First-principles data

According to HSE06 on r2SCAN geometries, a Zn atom (bonded to 4 O; 3.84 Å from the defect) at an O vacancy (charge +2; the missing O was bonded to 1 In and 3 Zn; nearest metals Zn at 2.1 Å, In at 2.2 Å, Zn at 2.7 Å, Zn at 2.8 Å and Ga at 3.3 Å) in underdense amorphous InGaZnO₄ of density 5.53 g/cm³ (remark: such values missed their lab check; a learned potential made the glass) has an electric quadrupole interaction constant C_Q(⁶⁷Zn) of -16.6 MHz.